Calculated properties

Within harmonic transition-state theory on r²SCAN+rVV10//rev-vdW-DF2, BHN(C(CH3)(NCH3))(CH3)* → Me-amd* + BH* on the Ru(10-15) surface (Me-amd: N,N'-dimethylacetamidinate) (remark: the same calculation in rev-vdW-DF2 missed its lab check on barriers; a bond is so stretched that an adsorbate may be little more than its pieces; the barrier may be far too high, as the path may not begin at the reactant's lowest pose) is found to have a log10 of the rate constant of the forward reaction in s⁻¹ at 200 °C of 5.5, a log10 of the rate constant of the forward reaction in s⁻¹ at 300 °C of 6.8 and a log10 of the rate constant of the forward reaction in s⁻¹ at 400 °C of 7.7.
Within r²SCAN-D4//ωB97X-D3(BJ), the gas-phase dissociative ionization e⁻ + TiCl3(NMe2) → TiCl2(NMe2) + Cl⁺ + 2 e⁻ (remark: not checked against measurements) is found to have a thermodynamic threshold energy at 0 K of 17.41 eV.